Calculated properties

Ge3Si3N8 in Imm2, B substituting for Ge (6-fold site), 1 in 6
functional: GGA-PBEsol
ΔE_sub: 1.3 eV